c-boron nitride, C(N)-C(B) complex, charge 0, atom: B with 3 N at 1.57 to 1.58 Å and 1 C at 1.58 Å, 1.6 Å from the defect by HSE06 ΔSCF on r²SCAN geometries (remark: such values missed their lab check, which had only other elements) → B 1s core-level shift relative to the perfect crystal -1.17 eV